Simulation summary

DFT (r2SCAN) gives the (Ga_Al–H_i) defect complex in wurtzite AlN [P63mc, #186] (net charge +1 e) (remark: such values missed their lab check) a N 1s initial-state CLS (binding-energy scale, perfect-crystal reference) of one atom at a distance of 1.0 Å from the defect centre of 1.44 eV, a mean initial-state N 1s binding energy shift of 2 atoms at 2.4 Å from the defect centre, relative to the pristine crystal of 0.61 eV, a N 1s initial-state CLS (binding-energy scale, perfect-crystal reference) of one atom at a distance of 2.7 Å from the defect centre of 0.63 eV, a N 1s initial-state CLS (binding-energy scale, perfect-crystal reference) of one atom at a distance of 2.8 Å from the defect centre of 0.53 eV, a N 1s initial-state CLS (binding-energy scale, perfect-crystal reference) of one atom at a distance of 3.4 Å from the defect centre of 0.63 eV and a N 1s initial-state CLS (binding-energy scale, perfect-crystal reference) of one atom at a distance of 3.5 Å from the defect centre of 0.62 eV.
DFT (r2SCAN) gives P on N's site next to a vacancy of N in wurtzite GaN [P63mc] (charge +1) (remark: such values missed their lab check) a mean initial-state N 1s binding energy shift of 2 atoms at 2.8 Å from the defect centre, relative to the pristine crystal of 0.36 eV, a nitrogen 1s initial-state core-level shift (CLS) in binding energy with respect to the pristine crystal, for the one atom with the lower value among 2 inequivalent types 3.5 Å from the center of the defect of 0.62 eV, an initial-state N 1s core-level binding energy shift relative to the pristine crystal for an atom 3.5 Å from the defect center (higher value of 2 inequivalent site types at that distance) of 0.69 eV, a nitrogen 1s initial-state core-level shift (CLS) in binding energy with respect to the pristine crystal, for the one atom with the lower value among 2 inequivalent types 4.2 Å from the center of the defect of 0.39 eV, an average initial-state N 1s core-level shift (CLS, binding-energy scale) from pristine bulk for 2 atoms in the shell 4.2 Å from the defect center, higher in value of the shell's 2 environments of 0.59 eV and a N 1s initial-state CLS (binding-energy scale, perfect-crystal reference) of one atom at a distance of 4.7 Å from the defect centre of 0.48 eV.
DFT (r2SCAN) gives the (C_Si–Mg_Si) defect complex in β-Si3N4 (net charge 0 e) (remark: such values missed their lab check) a N 1s initial-state CLS (binding-energy scale, perfect-crystal reference) of one atom at a distance of 2.6 Å from the defect centre of 1.95 eV, a N 1s initial-state CLS (binding-energy scale, perfect-crystal reference) of one atom at a distance of 2.8 Å from the defect centre of 1.17 eV, a N 1s initial-state CLS (binding-energy scale, perfect-crystal reference) of one atom at a distance of 3.3 Å from the defect centre of -1.68 eV, a N 1s initial-state CLS (binding-energy scale, perfect-crystal reference) of one atom at a distance of 3.5 Å from the defect centre of -0.24 eV, a N 1s initial-state CLS (binding-energy scale, perfect-crystal reference) of one atom at a distance of 3.6 Å from the defect centre of 0.27 eV and a Si 2p initial-state CLS (binding-energy scale, perfect-crystal reference) of one atom at a distance of 3.7 Å from the defect centre of 0.19 eV.
DFT (r2SCAN) predicts that the point defect O_N in zinc-blende BN (net charge -1 e) (remark: such values missed their lab check) has a N 1s initial-state CLS (binding-energy scale, perfect-crystal reference) of one atom at a distance of 5.4 Å from the defect centre of -2.58 eV.
DFT (r2SCAN) predicts that the (O_N–V_Si) defect complex in sinoite (Si2N2O) (net charge +1 e) (remark: such values missed their lab check) has a N 1s initial-state CLS (binding-energy scale, perfect-crystal reference) of one atom at a distance of 4.4 Å from the defect centre of 0.97 eV.